{"compound": "amorphous HfO2 surface bearing 6.7 OH groups per nm²", "system": "reaction O-[C6H11]* + MoO2Cl2 → O-MoOCl2(O[C6H11])* at a full inhibitor layer of 3-hexyne (bound by hexyne + H* → C6H11*; 2.5 per nm²), surface cell area 1.19 nm², p = 10 Pa", "method": "transition-state theory on rev-vdW-DF2//r2SCAN+rVV10", "remark": "not checked against measurements; from a constrained structure, not a true saddle; one patch of a glass that a learned potential made; with estimated vibrations", "log10 of the rate constant from the adsorbed state in s⁻¹ at 400 °C": 2.3}
{"compound": "amorphous SiO2 surface bearing 4.1 OH groups per nm²", "system": "reaction MoF6 → MoF5* + F* at a full inhibitor layer of butylphosphonic acid (bound by BuPO3H2 + OH* → PC4H10O3* + H2O; 3.4 per nm²), less one molecule per cell,, surface cell area 1.45 nm², p = 10 Pa", "method": "transition-state theory on optB88-vdW//r2SCAN+rVV10", "remark": "not checked against measurements; an unconfirmed saddle; one patch of a glass that a learned potential made; the slab has a lower form; with estimated vibrations", "log10 of the rate constant from the adsorbed state in s⁻¹ at 400 °C": 1.9}
{"compound": "amorphous Si3N4 with 4.3 NH2 and 4.3 NH per nm²", "system": "reaction W(CO)6 → WC6O6* (in which the surface's Si-N bond parts), 1.16 nm² cell, gas at 10 Pa", "method": "transition-state theory on optB88-vdW//r2SCAN+rVV10", "remark": "r2SCAN+rVV10 missed its lab check on sticking probabilities; its edge-sharing tetrahedra may be unusually reactive; one patch of a glass that a learned potential made; the slab has a lower form", "log10 of the rate constant from the adsorbed state in s⁻¹ at 250 °C": 0.2}
{"compound": "bare Ru(0001) slab", "system": "reaction [C4H9S]* + Ru(EtCp)2 → EtCp* + [C4H9S]Ru(EtCp) (Ru(EtCp)2 = bis(ethylcyclopentadienyl)ruthenium) at a full inhibitor layer of butanethiol (bound by BuSH → C4H9S* + ½ H2; 5.7 per nm²), less one molecule per cell,, surface cell area 1.57 nm², p = 10 Pa", "method": "transition-state theory on optB88-vdW//r2SCAN+rVV10", "remark": "not checked against measurements; an inhibitor lifts off the surface, over an unknown barrier; from a constrained structure, not a true saddle; includes a rearrangement of the surface; its electronic state is in doubt; the top may be a constrained point on the way into the layer; with estimated vibrations", "log10 of the rate constant from the adsorbed state in s⁻¹ at 250 °C": -12.5}
{"compound": "amorphous Al2O3 with 7.2 OH per nm²", "system": "reaction GaCl3 → GaCl2* + Cl*, 1.11 nm² cell, gas at 10 Pa", "method": "transition-state theory on HSE06-D3(BJ)//r2SCAN+rVV10", "remark": "r2SCAN+rVV10 missed its lab check on sticking probabilities; a higher saddle may lie on the way; includes a surface proton's move; one patch of a glass that a learned potential made; other bonds change too; the slab has a lower form", "log10 of the rate constant from the adsorbed state in s⁻¹ at 250 °C": 7.3}
{"compound": "clean (100)-oriented TiN surface", "system": "reaction Mo(cht)(CO)3 → Mo(cht)(CO)2* + CO* (Mo(cht)(CO)3 = tricarbonyl(cycloheptatriene)molybdenum) at a full inhibitor layer of butanethiol (bound by BuSH → C4H9S* + ½ H2; 5.6 per nm²), surface cell area 1.78 nm², p = 10 Pa", "method": "transition-state theory on rev-vdW-DF2//r2SCAN+rVV10", "remark": "not checked against measurements; from a constrained structure, not a true saddle; its electronic state is in doubt; the reference layer relaxed to a lower form; with estimated vibrations", "log10 of the rate constant from the adsorbed state in s⁻¹ at 250 °C": -59.5}
{"compound": "bare W(110) slab", "system": "reaction MoOF4 → MoOF3* + F*, surface cell area 1.13 nm², p = 10 Pa", "method": "transition-state theory on rev-vdW-DF2//r2SCAN+rVV10", "remark": "this method missed its lab check on sticking probabilities; a lower path may exist; other bonds change too; the adsorbed molecule has a nearly broken bond; with estimated vibrations", "log10 of the rate constant from the adsorbed state in s⁻¹ at 250 °C": 11.6}
{"compound": "amorphous Ta2O5 surface bearing 4.7 OH groups per nm²", "system": "reaction [C4H9S]* + Ru(tmm)(CO)3 → [C4H9S]Ru(tmm)(CO)2* + CO (Ru(tmm)(CO)3 = tricarbonyl(trimethylenemethane)ruthenium) at a full inhibitor layer of butanethiol (bound by BuSH + OH* → C4H9S* + H2O; 3.1 per nm²), surface cell area 1.27 nm², p = 10 Pa", "method": "transition-state theory on optB88-vdW//r2SCAN+rVV10", "remark": "not checked against measurements; an unconfirmed saddle; one patch of a glass that a learned potential made; the slab has a lower form; with estimated vibrations", "log10 of the rate constant from the adsorbed state in s⁻¹ at 250 °C": -5.1}